Computed values

We ran DD-RSH-CAM on an Ag substitutional on Ca (AgCa) in α-calcium fluoride (remark: this charge state isn't settled) and found that its distance from the Ag atom to its nearest neighbour, F (charge -4) is 2.96 Å and its displacement of the Ag atom from the lattice site (charge -4) is 0.95 Å.